DFT results

DFT-PBEsol gives PdPtFeMn in No. 65 ((001) biaxial strain, ε = +2%) a net spin moment of 1.82 μB per atom. optB86b-vdW gives VNb2HfO8 in No. 65 (+1.6% strain applied along the [001] axis) a net spin moment of 0.24 μB per atom. DFT-r2SCAN gives NbW3CrN5 in P3m1 a net spin moment of 0.17 μB per atom. revTPSS gives SrCeNiO4 in I4mm a net spin moment of 0.26 μB per atom. SCAN predicts that Sn4Mn6LuGe2 in No. 191 has a net spin moment of 1.09 μB per atom. HSEsol gives HfFe2BaO6 in No. 123 a net spin moment of 1.00 μB per atom. LAK predicts that Bh PtCo (under 6 GPa) has a net spin moment of 1.19 μB per atom. Experiment gives PtCo (CuAu type, P4/mmm) at ambient pressure a saturation moment per atom of 1 μB (0 K, ordered state). DFT (LDA) gives K2AgMnF6 in Fm-3m a net spin moment of 0.40 μB per atom.